1. oxygen interstitial near the heterointerface of an amorphous Al2O3 film on amorphous InGaZnO4, 4.1 Å into the amorphous InGaZnO4 from interface 2, bonded to 1 Ga + 1 O + 1 Zn at charge 0, bonded to 1 Al + 2 In + 1 Zn at charge -2: r2SCAN (remark: one site in one model; shallow levels aren't counted; includes a wider rearrangement of the stack; its depth differs with its charge) stable charge state at the VBM of amorphous InGaZnO4 0.00 e, defect charge state with the Fermi level at the conduction band edge of amorphous InGaZnO4 -2 e